DFT results

Compound; Space group; Theory; Magnetic moment per atom [μB per atom]
KAgO; I4/mmm; r2SCAN+rVV10; 0.0